r2SCAN+rVV10 predicts that Ba3VBS7 (Pnma) has a density of states effective mass for electrons of 4.5 m₀, an effective density of states for electrons at T = 300 K of 2.4e+20 cm⁻³, an E_CB2 − E_CB1 of 0.00 eV, a hole effective mass mh* of 1.3 m₀, a valence band DOS mass of 3.3 m₀ and an effective DOS Nv (T = 300 K) of 1.5e+20 cm⁻³.
r2SCAN+rVV10 predicts that PtCeBr6 (#12) has a density of states effective mass for electrons of 20 m₀, an effective density of states for electrons at T = 300 K of 2.3e+21 cm⁻³, an E_CB2 − E_CB1 of 0.00 eV, a hole effective mass mh* of 2.1 m₀, a valence band DOS mass of 5.8 m₀ and an effective DOS Nv (T = 300 K) of 3.5e+20 cm⁻³.
r2SCAN meta-GGA gives Rb3IO5 (#63) a density of states effective mass for electrons of 0.61 m₀, an effective density of states for electrons at T = 300 K of 1.2e+19 cm⁻³, an E_CB2 − E_CB1 of 0.67 eV, a hole effective mass mh* of 14 m₀, a valence band DOS mass of 11 m₀ and an effective DOS Nv (T = 300 K) of 8.8e+20 cm⁻³.
r2SCAN+rVV10 gives Ta6ErCsCl18 (#163) a density of states effective mass for electrons of 7.3 m₀, an effective density of states for electrons at T = 300 K of 5e+20 cm⁻³, an E_CB2 − E_CB1 of 0.00 eV, a hole effective mass mh* of 2.7 m₀, a valence band DOS mass of 5.1 m₀ and an effective DOS Nv (T = 300 K) of 2.9e+20 cm⁻³.
r2SCAN+rVV10 predicts that Tl3LaPu2Se6 (C2/m) has a density of states effective mass for electrons of 12 m₀, an effective density of states for electrons at T = 300 K of 1e+21 cm⁻³, an energy separation to the next conduction band of the same spin of 0.01 eV, a hole effective mass mh* of 23 m₀, a valence band DOS mass of 7.7 m₀ and an effective DOS Nv (T = 300 K) of 5.3e+20 cm⁻³.
r2SCAN meta-GGA predicts that Ce2CaPN5 (#140) has a density of states effective mass for electrons of 8.0 m₀, an effective density of states for electrons at T = 300 K of 5.6e+20 cm⁻³, an E_CB2 − E_CB1 of 0.00 eV, a hole effective mass mh* of 0.60 m₀, a valence band DOS mass of 0.58 m₀ and an effective DOS Nv (T = 300 K) of 1.1e+19 cm⁻³.
r2SCAN+rVV10 gives AmZnCl4 (#88) a density of states effective mass for electrons of 0.38 m₀, an effective density of states for electrons at T = 300 K of 5.9e+18 cm⁻³, an energy separation to the next conduction band of the same spin of 1.19 eV, a valence band DOS mass of 35 m₀, an effective DOS Nv (T = 300 K) of 5.2e+21 cm⁻³ and a splitting between the top valence band and the next same-spin band of 0.00 eV.
r2SCAN meta-GGA predicts that MgGeF6 (Fm-3m) has a density of states effective mass for electrons of 0.60 m₀, an effective density of states for electrons at T = 300 K of 1.2e+19 cm⁻³, an E_CB2 − E_CB1 of 3.93 eV, a hole effective mass mh* of 3.6 m₀, a valence band DOS mass of 16 m₀ and an effective DOS Nv (T = 300 K) of 1.7e+21 cm⁻³.
r2SCAN+U predicts that Ta2CoRa3O9 (#164) has a density of states effective mass for electrons of 1.5 m₀, an effective density of states for electrons at T = 300 K of 4.5e+19 cm⁻³, an energy separation to the next conduction band of the same spin of 0.73 eV, a hole effective mass mh* of 5.4 m₀, a valence band DOS mass of 4.7 m₀ and an effective DOS Nv (T = 300 K) of 2.6e+20 cm⁻³.
r2SCAN meta-GGA predicts that La2CaF8 (#12) has a density of states effective mass for electrons of 46 m₀, an effective density of states for electrons at T = 300 K of 7.9e+21 cm⁻³, an E_CB2 − E_CB1 of 0.00 eV, a hole effective mass mh* of 5.2 m₀, a valence band DOS mass of 5.3 m₀ and an effective DOS Nv (T = 300 K) of 3.1e+20 cm⁻³.
r2SCAN+rVV10 gives Cs2KInAs2 (Ibam) a density of states effective mass for electrons of 0.19 m₀, an effective density of states for electrons at T = 300 K of 2e+18 cm⁻³, an E_CB2 − E_CB1 of 0.53 eV, a hole effective mass mh* of 1.5 m₀, a valence band DOS mass of 2.5 m₀ and an effective DOS Nv (T = 300 K) of 1e+20 cm⁻³.
r2SCAN+rVV10 gives C8H7ClO (P212121) a density of states effective mass for electrons of 3.2 m₀, an effective density of states for electrons at T = 300 K of 1.4e+20 cm⁻³, an E_CB2 − E_CB1 of 0.00 eV, a hole effective mass mh* of 5.5 m₀, a valence band DOS mass of 5.9 m₀ and an effective DOS Nv (T = 300 K) of 3.6e+20 cm⁻³.
r2SCAN+rVV10 gives KTlZnCl4 (P21/m) a density of states effective mass for electrons of 0.80 m₀, an effective density of states for electrons at T = 300 K of 1.8e+19 cm⁻³, an E_CB2 − E_CB1 of 0.60 eV, a hole effective mass mh* of 1.8 m₀, a valence band DOS mass of 2.7 m₀ and an effective DOS Nv (T = 300 K) of 1.1e+20 cm⁻³.
r2SCAN+rVV10 gives C11H11FN2OS (#2) a density of states effective mass for electrons of 4.8 m₀, an effective density of states for electrons at T = 300 K of 2.6e+20 cm⁻³, an E_CB2 − E_CB1 of 0.01 eV, a hole effective mass mh* of 29 m₀, a valence band DOS mass of 14 m₀ and an effective DOS Nv (T = 300 K) of 1.4e+21 cm⁻³.
r2SCAN+U predicts that Ni2MgO3 (#164) has a density of states effective mass for electrons of 6.0 m₀, an effective density of states for electrons at T = 300 K of 3.7e+20 cm⁻³, an energy separation to the next conduction band of the same spin of 0.26 eV, a hole effective mass mh* of 2.7 m₀, a valence band DOS mass of 4.8 m₀ and an effective DOS Nv (T = 300 K) of 2.6e+20 cm⁻³.
r2SCAN+U gives AlCoMg14O16 (#47) a density of states effective mass for electrons of 0.37 m₀, an effective density of states for electrons at T = 300 K of 5.7e+18 cm⁻³, an energy separation to the next conduction band of the same spin of 2.36 eV, a hole effective mass mh* of 8.1 m₀, a valence band DOS mass of 9.2 m₀ and an effective DOS Nv (T = 300 K) of 7e+20 cm⁻³.
r2SCAN+rVV10 gives InRb3I4 (#65) a density of states effective mass for electrons of 1.1 m₀, an effective density of states for electrons at T = 300 K of 3e+19 cm⁻³, an E_CB2 − E_CB1 of 0.61 eV, a hole effective mass mh* of 4.2 m₀, a valence band DOS mass of 11 m₀ and an effective DOS Nv (T = 300 K) of 9.5e+20 cm⁻³.
r2SCAN+rVV10 gives barium bisulfide (#164) a density of states effective mass for electrons of 1.6 m₀, an effective density of states for electrons at T = 300 K of 4.9e+19 cm⁻³, an E_CB2 − E_CB1 of 1.34 eV, a hole effective mass mh* of 1.2 m₀, a valence band DOS mass of 2.3 m₀ and an effective DOS Nv (T = 300 K) of 8.7e+19 cm⁻³.
r2SCAN+rVV10 predicts that LaNaCsCl5 (#15) has a density of states effective mass for electrons of 43 m₀, an effective density of states for electrons at T = 300 K of 7.1e+21 cm⁻³, an E_CB2 − E_CB1 of 0.00 eV, a hole effective mass mh* of 8.7 m₀, a valence band DOS mass of 11 m₀ and an effective DOS Nv (T = 300 K) of 9.5e+20 cm⁻³.
r2SCAN meta-GGA predicts that Mg2CaAs2 (#164) has a density of states effective mass for electrons of 1.6 m₀, an effective density of states for electrons at T = 300 K of 5.2e+19 cm⁻³, an E_CB2 − E_CB1 of 1.09 eV, a hole effective mass mh* of 0.43 m₀, a valence band DOS mass of 0.56 m₀ and an effective DOS Nv (T = 300 K) of 1.1e+19 cm⁻³.
r2SCAN+U predicts that Co2MgNaF8 (#65) has a density of states effective mass for electrons of 20 m₀, an effective density of states for electrons at T = 300 K of 2.3e+21 cm⁻³, an energy separation to the next conduction band of the same spin of 2.13 eV, a valence band DOS mass of 25 m₀, an effective DOS Nv (T = 300 K) of 3.1e+21 cm⁻³ and a splitting between the top valence band and the next same-spin band of 1.23 eV.
r2SCAN+rVV10 gives ZnErRbS3 (#63) a density of states effective mass for electrons of 0.80 m₀, an effective density of states for electrons at T = 300 K of 1.8e+19 cm⁻³, an E_CB2 − E_CB1 of 0.31 eV, a hole effective mass mh* of 0.84 m₀, a valence band DOS mass of 1.4 m₀ and an effective DOS Nv (T = 300 K) of 4.4e+19 cm⁻³.
r2SCAN+rVV10 predicts that TaI2Br2 (#71) has a density of states effective mass for electrons of 2.5 m₀, an effective density of states for electrons at T = 300 K of 9.7e+19 cm⁻³, an E_CB2 − E_CB1 of 0.32 eV, a hole effective mass mh* of 7.8 m₀, a valence band DOS mass of 15 m₀ and an effective DOS Nv (T = 300 K) of 1.5e+21 cm⁻³.
r2SCAN+rVV10 predicts that LuNaCs2At6 (#225) has a density of states effective mass for electrons of 0.22 m₀, an effective density of states for electrons at T = 300 K of 2.6e+18 cm⁻³, an E_CB2 − E_CB1 of 0.11 eV, a hole effective mass mh* of 1.1 m₀, a valence band DOS mass of 4.3 m₀ and an effective DOS Nv (T = 300 K) of 2.3e+20 cm⁻³.